Calculated properties

formula  case  functional  remark  thermodynamically stable charge state with E_F at the valence band maximum of amorphous InGa3Zn2O8 [e]  q(E_F = E_CBM), a-InGa3Zn2O8 [e]
O vacancy with extra NH, near the a-Al2O3/a-InGa3Zn2O8 interface  0.3 Å into the a-InGa3Zn2O8 from interface 1  HSE06  one site in one model; shallow levels aren't counted; the passivant doesn't stay bonded at the defect  2  0.00
V_O–2H complex near the interface of a-HfO2 on a-InGa3Zn2O8  6.3 Å into the a-InGa3Zn2O8 from interface 1  TASK  one site in one model; shallow levels aren't counted; the passivant doesn't stay bonded at the defect; a nearby site is lower; a lower state of another sort isn't counted; the defect moves or rebonds away from this site; includes a wider rearrangement of the stack  4  2